First-principles data

rev-vdW-DF2 run on Ru(CH2C(CH)CH2)(cymene) adsorbed on Ru(0001), cymene: p-cymene finished: shortest Ru(adsorbate)–Ru(surface) bond length = 2.62 Å, closest C(ads)–Ru(surf) contact = 2.07 Å, maximum Ru-C bond length within the adsorbate = 2.31 Å, longest C-C bond length in the adsorbate = 1.54 Å, intramolecular C–H bond length of the adsorbed species = 1.15 Å